DFT results

gaseous MgCp(OSiMe3)⁻, doublet, anion of: (cyclopentadienyl)(trimethylsiloxo)magnesium / ωB97X-D3(BJ) / shortest distance from the central magnesium atom to a ligand carbon atom: 2.455 Å / longest centre–ligand distance r_max(Mg–C): 2.511 Å / r(Mg-O): 1.882 Å / Cp(centroid)–Mg–O angle: 125 °